formula & space group & functional & result & measured \\
\hline
GeTe & R-3m & r2SCAN+rVV10 & density 5.84 g/cm³; energy above competing phases -36 meV/atom; cohesive energy 3.35 eV/atom; states at Fermi level 0.03 per eV per atom & GeTe (R3m): cohesive energy 589 kJ/mol, or 3.05 eV per atom (heats of formation); GeTe (rhombohedral, low-temperature, R3m): density 6.2 g/cm³ (experimental density) \\
Hg2SiSe4 & Pc & r2SCAN+rVV10 & density 6.82 g/cm³; energy above competing phases -10 meV/atom; cohesive energy 2.82 eV/atom & - \\
Sn2SbSe & P4/mmm, tetragonal & r²SCAN & density 6.50 g/cm³; cohesive energy 3.07 eV/atom; states at Fermi level 0.384 per eV per atom & - \\
Ge3Ir2Te3 & R-3, rhombohedral & r2SCAN+rVV10 & density 9.04 g/cm³; energy above competing phases 36 meV/atom; cohesive energy 4.72 eV/atom & - \\